| formula | space group | system | theory | remark | activation energy of diffusion at a fixed vacancy concentration [eV] |
|---|---|---|---|---|---|
| IrAl | Pm-3m | vacancy-assisted Cd migration, Ir-site substitutional–vacancy pair, vacancy also on the Ir site | RPBE on r2SCAN geometries | the same calculation in r2SCAN missed its lab check; an upper bound | 4.13 |